ScTaInC (space group P-6m2), P-6m2 order with 0% unlike pairs by SCAN (remark: doubtful: it includes the strain energy of another functional's geometry) -> energy relative to the P-6m2 order with 33% unlike pairs 96.40 meV/atom